At the DFT (r2SCAN) level, corundum-type Ti2O3 (wavelength: 1000, thickness: 10) shows an optical reflectivity at a wavelength of 1000 nm of 60 %, a negative of the ratio of the real to the imaginary part of the permittivity at 1000 nm of 0.33, a L* value of 82, a CIE a* of -13, a CIE 1976 colour parameter b* of 21 and a C* (CIE L*C*h) of 24.